Within HSE06 hybrid DFT, a Ba6ZrS8(210) slab [Fm-3m, no. 225] (terminated by S over Ba4S2, from the bulk band edges) is found to have an ionization energy of 4.87 eV. Within r2SCAN+U, a SrVO3(001) slab [P21/m, no. 11] (terminated by O over Sr, from the bulk band edges) is found to have an ionization energy of 3.74 eV. Within HSE06 hybrid DFT, a Nb2PS10(001) slab [P21212, no. 18] (terminated by S over 2 S, from the bulk band edges) is found to have an ionization energy of 5.76 eV. Within HSE06 hybrid DFT, a GeSb2Te4(100) slab [Pbam, no. 55] (terminated by Sb over Te and Te, from the bulk band edges) is found to have an ionization energy of 4.47 eV. a SrCu2GeS4(10-10) slab [P3221, no. 154] (terminated by half a plane of S over S and Cu, from the bulk band edges) was studied in r2SCAN meta-GGA, where its ionization energy equals 5.03 eV. a Ta4Rh5Sb5(110) slab [I-4, no. 82] (terminated by half a plane of Sb over Rh, from the bulk band edges) was studied in r2SCAN meta-GGA, where its ionization energy equals 4.87 eV. a Nb2SiTe4(001) slab [P21/c, no. 14] (terminated by 2 Te over Nb2Si, from the bulk band edges) was studied in HSE06 hybrid DFT, where its ionization energy equals 4.56 eV. Within r2SCAN+U, a Ba3Cr2MoO9(10-10) slab [P63/mmc, no. 194] (terminated by 2 O over Ba2Cr2O2, from the bulk band edges) is found to have an ionization energy of 4.29 eV. a CuGaSnS4(001) slab [I-4, no. 82] (terminated by half a plane of Ga over 2 S, from the bulk band edges) was studied in HSE06 hybrid DFT, where its ionization energy equals 7.05 eV. Within r2SCAN+rVV10, an Ag2TeS3(100) slab [Cmc21, no. 36] (terminated by S over Ag, from the bulk band edges) is found to have an ionization energy of 5.68 eV. Within r2SCAN meta-GGA, a Rb3NpO4(OH)2·H2O(011) slab [P21/c, no. 14] (terminated by RbO over half a plane of H and H, from the bulk band edges) is found to have an ionization energy of 4.91 eV. Within r2SCAN meta-GGA, a FeSi-type RuSi(111) slab (terminated by Ru over 3 Si, from the bulk band edges) is found to have an ionization energy of 4.76 eV. a Sc2AlF9(01-11) slab [P-3m1, no. 164] (terminated by half a plane of F over F and Sc2AlF6, from the bulk band edges) was studied in HSE06 hybrid DFT, where its ionization energy equals 12.18 eV. Within r2SCAN meta-GGA, a hexagonal NdPO4(21-30) slab (terminated by O (out of Nd2P2O2) over NdPO3 (out of NdPO6), O, NdPO2 (out of Nd2P2O2), O, NdPO5 (out of NdPO6) and O, from the bulk band edges) (remark: 4f levels left out) is found to have an ionization energy of 7.81 eV. an orthorhombic LaRhO3(100) slab (terminated by 2 O over La, from the bulk band edges) was studied in HSE06 hybrid DFT, where its ionization energy equals 5.27 eV. Within HSE06 hybrid DFT, a NbFeSb(110) slab [F-43m, no. 216] (terminated by NbFeSb over NbFeSb, from the bulk band edges) is found to have an ionization energy of 4.38 eV.